DFT results

When Ca3CoGa3 (space group C2/m) is calculated with r2SCAN meta-GGA, the partial DOS of Ca 3d states at E_F per eV and Ca atom is 0.32, the partial DOS of Co 3d states at E_F per eV and Co atom is 0.71, the partial DOS of Ga 4s states at E_F per eV and Ga atom is 0.028 and the partial DOS of Ga 4p states at E_F per eV and Ga atom is 0.50. We ran r2SCAN meta-GGA on Mg3NiRh2Zn3 (space group P-62m, no. 189) and found that its interband contribution to ε_2 at 3 eV is 12 and its interband contribution to ε_2 at 5 eV is 4.5. When PtZn2Ga (space group P63/mmc) is calculated with r2SCAN meta-GGA, the plasma frequency is 6.03 eV, the rms Fermi velocity ⟨v_F²⟩^(1/2) is 10.3 ×10⁵ m/s, the λ × ρ_0 is 14.5 ×10⁻¹⁶ Ω m², the minimum plasma frequency is 4.11 eV, the maximum plasma frequency is 6.79 eV and the ρ_0λ along the best axis is 11.8 ×10⁻¹⁶ Ω m². We ran r2SCAN+rVV10 on KTl2Pa3S8 (space group R3m, no. 160) and found that its magnitude of m_s(Pa) with SOC is 0.50 Bohr magnetons and its net spin moment μ_S from a spin-orbit calculation is 1.78 μB per formula unit.